First-principles data

Crystal	Symmetry	Method	Result
GeSi2	P3m1	r²SCAN+SOC	theoretical direct band gap 1.128 eV
PdCs2H3Cl	Amm2	LC-ωPBE	theoretical direct band gap 8.501 eV; arithmetic mean of the Voigt and Reuss shear moduli 7.06 GPa; Young's modulus (Voigt–Reuss–Hill average) 16.55 GPa; VRH Poisson's ratio 0.172; aggregate compressional wave velocity V_P 2.166 km/s; polycrystalline transverse sound velocity 1.363 km/s